When NdYTa2O8 (P2) is calculated with GGA-PBEsol, the net magnetic moment μ is 0.2 μ_B/atom. When NbVC2 (P-6m2, No. 187) is calculated with GGA-PBEsol, the net magnetic moment μ is 0.1 μ_B/atom. We ran rev-vdW-DF2 on MnBaGe (P4/nmm, No. 129) (remark: doubtful: this method may have relaxed the cell to another structure than the given one) and found that its net magnetic moment μ is 0.7 μ_B/atom. We ran GGA-PBE on hexagonal Eu2O3 and found that its net magnetic moment μ is 2.4 μ_B/atom. We ran GGA-PBEsol on the (110) surface of B2 RhFe (Pm-3m, No. 221) (film 12.8 angstroms in thickness) and found that its net magnetic moment μ is 2.1 μ_B/atom. When NbTaV2O8 (Pm, No. 6) is calculated with r2SCAN+rVV10, the net magnetic moment μ is 0.3 μ_B/atom. When the (101) surface of ThCr2Si2-type LaCo2P2 (I4/mmm) (3.5 Å film) is calculated with GGA-PBEsol, the net magnetic moment μ is 0.2 μ_B/atom. We ran DFT-LDA on a sheet of Mn2SeTe (P4mm) (2 layers) and found that its net magnetic moment μ is 0.7 μ_B/atom. When RuMo (Pm-3m, No. 221) is calculated with r2SCAN+D3(BJ)-ATM, the net magnetic moment μ is 0.7 μ_B/atom. We ran GGA-PBEsol on CoCu (P-6m2) and found that its net magnetic moment μ is 0.8 μ_B/atom. When NiPtCo (P4/nmm, No. 129) is calculated with GGA-PBEsol, the net magnetic moment μ is 0.9 μ_B/atom. When a (110) thin film of WNi (ca. 9 Å thick, outermost tungsten exchanged for manganese) is calculated with r²SCAN, the net magnetic moment μ is 0.8 μ_B/atom. We ran GGA-PBEsol on the (11-20) surface of CrTiCN (R3m, No. 160) (film 4.4 angstroms in thickness) (remark: not the ground state) and found that its net magnetic moment μ is 0.1 μ_B/atom. We ran revPBE on NiPt2Co2Fe5 (P2/m, No. 10) and found that its net magnetic moment μ is 2.0 μ_B/atom. We ran GGA-PBEsol on a (001) film of CrP (about 9 Å thick, with As for the outermost P) and found that its net magnetic moment μ is 0.4 μ_B/atom. When a (111) thin film of Co (around 8 Å in thickness) is calculated with DFT-LDA, the net magnetic moment μ is 1.7 μ_B/atom. Experimentally, Ni (bcc, Im-3m) has a saturation moment per atom of 0.52 μB (film, grown on GaAs(100), thickness up to 3.5 nm). We ran GGA-PBEsol on Ni (Im-3m) and found that its net magnetic moment μ is 0.5 μ_B/atom. We ran GGA-PBEsol on the (001) surface of epsilon-FeSi (P213, No. 198) (film 8.8 angstroms in thickness) and found that its net magnetic moment μ is 0.3 μ_B/atom. When the (010) surface of VWNb2O8 (Cmm2, No. 35) (film 6.8 angstroms in thickness) is calculated with r²SCAN (remark: not the ground state), the net magnetic moment μ is 0.3 μ_B/atom. When the (001) surface of Pt2Ni3 (C2/m) (12.4 Å film) is calculated with GGA-PBEsol, the net magnetic moment μ is 0.6 μ_B/atom. We ran DFT-LDA on MnTiS2Br2 (Pmm2) and found that its net magnetic moment μ is 0.7 μ_B/atom. When the (10-10) surface of FePd (R-3m) (6.3 Å film) is calculated with GGA-PBE, the net magnetic moment μ is 1.7 μ_B/atom. We ran HSE on VTi3O8 (C2/m, No. 12) and found that its net magnetic moment μ is 0.1 μ_B/atom. When NbFeO4 (Cmmm, No. 65) is calculated with GGA-PBEsol (remark: not the ground state), the net magnetic moment μ is 0.8 μ_B/atom.